First-principles data

PtCoO2 delafossite, point defect Te_Co, 1 in 7 by HISS (remark: doubtful: the average over energy may be far from the value at the Fermi level itself, and can even change the other way) => D(E) averaged from about 0.4 eV below to about 0.4 eV above EF 0.140 states/eV per atom
NaBeSb in P63/mmc, point defect Se_Sb, 1 in 8 by LAK => theoretical max. energy gap near EF 1.124 eV, theoretical ε(lowest unoccupied) − ε(highest occupied) 0.000 eV
SiGe2N4(010) surface in P21/m, 4.5 Å film by SCAN (remark: doubtful: it includes the strain energy of another functional's geometry) => γ_surf 2.62 J m-2
AgPb2ClBr4 in C2/m, point defect Bi_Pb, 1 in 6 by GGA-PBEsol => substitution energy 1.82 eV
FeCo2Al8 in Immm by MACE-MPA-0 (machine-learned potential) (remark: not the ground state; without LO-TO splitting) => top zone-centre optical mode 387 cm⁻¹
HfSe2I2 in P-1 by rev-vdW-DF2 => V/N 31.5 Å³/atom
HfNiSi in R-3m by HSE (remark: doubtful: it includes the strain energy of another functional's geometry) => formation energy from the elements -0.62 eV atom⁻¹
Zr5Si3N in P-31m, neutral point defect V_Zr (17-fold site), 54-atom cell, from the pure elements by r2SCAN+SOC (remark: doubtful: it includes the strain energy of another functional's geometry) => E_form 4.52 eV